Zr2Pd2CuAuIn2 (space group P-4m2, #115) by DFT-r2SCAN => permittivity at 633 nm (ε1) -0.10, permittivity at 633 nm (ε2) 12